First-principles data

Formula	Symmetry	Functional	Remark	Result
AgAsO3	R-3	r2SCAN+SOC	The undoped crystal's own electrons and holes change the coefficient by 10 μV/K or more up to 10¹⁹ per cm³ at 900 K, and the second set's often at heavier doping and lower temperature too. Those values hang on the gap, and on giving electrons and holes the same relaxation time. r2SCAN usually makes a gap too narrow. HSE06 gives these bands a gap of 2.17 eV	intrinsic Seebeck coefficient at 600 K -580 uV/K; intrinsic Seebeck coefficient at 900 K -398 uV/K
CaRhIn4	#51	r2SCAN+SOC	The undoped crystal's own electrons and holes change the coefficient by 10 μV/K or more up to 10²¹ per cm³ at 300 K, up to 10²¹ at 600 K and up to 10²¹ at 900 K, and the second set's often at heavier doping and lower temperature too. Those values, of which some even have their sign reversed, hang on the overlap, and on giving electrons and holes the same relaxation time. HSE06 gives these bands no gap	intrinsic Saa(300 K) 0 uV/K; intrinsic Saa(600 K) 3 uV/K; intrinsic Saa(900 K) 6 uV/K; intrinsic b-axis thermopower at 300 K 1 uV/K; intrinsic b-axis thermopower at 600 K 1 uV/K; intrinsic b-axis thermopower at 900 K 3 uV/K
BaTl2	#194	r2SCAN+SOC	The undoped crystal's own electrons and holes change the coefficient by 10 μV/K or more up to 10²⁰ per cm³ at 300 K, up to 10²⁰ at 600 K and up to 10²¹ at 900 K, and the second set's often at heavier doping and lower temperature too. Those values, of which some even have their sign reversed, hang on the overlap, and on giving electrons and holes the same relaxation time. r2SCAN can close a real gap. HSE06 gives these bands no gap	intrinsic Seebeck coefficient at 300 K -7 uV/K; intrinsic Seebeck coefficient at 600 K -27 uV/K; intrinsic Seebeck coefficient at 900 K -37 uV/K
BaAs2	#7	r2SCAN+SOC	The undoped crystal's own electrons and holes change the coefficient by 10 μV/K or more up to 10¹⁹ per cm³ at 600 K and up to 10²⁰ at 900 K, and the second set's often at heavier doping and lower temperature too. Those values, of which some even have their sign reversed, hang on the gap, and on giving electrons and holes the same relaxation time. r2SCAN usually makes a gap too narrow. HSE06 gives these bands a gap of 0.82 eV	intrinsic Seebeck coefficient at 300 K -365 uV/K; intrinsic Seebeck coefficient at 600 K -195 uV/K; intrinsic Seebeck coefficient at 900 K -136 uV/K